r2SCAN+rVV10 predicts that an Os (0001) coating on N-ended Ta₂N (1̄21̄1) (ε-Fe2N structure) has a work of separation of 4.36 J/m², a work of adhesion (at most twice the metal's surface energy) of 4.36 J/m², a contact angle of 78.7 degrees and a spacing of 1.57 Å.
r2SCAN+rVV10 with HSE06 band edges predicts that an AlSb (100)/AlInAs₂ (100) [zincblende (110)] stack has a valence offset (film less substrate) of 0.598 eV and a conduction offset (film less substrate) of 0.754 eV.